formula, system, functional, substitution energy [eV]
hexagonal BaTiO3, "Se-for-O substitution (Se_O) (site 1 of 2), 1/18 substitution", r2SCAN, 4.74